Simulation summary

low-density a-InGaZnO4 (ρ = 5.53 g/cm³), O atom (bonded to 3 In and 1 Zn; 3.86 Å from the defect) at an O vacancy holding one H (charge +1; as H on metal; the missing O was bonded to 4 In; nearest metals In at 2.2 Å, In at 2.3 Å, In at 2.5 Å, In at 2.5 Å and Ga at 3.5 Å) by HSE06 on r2SCAN geometries (remark: such values missed their lab check; a learned potential made the glass) → C_Q(¹⁷O) 0.95 MHz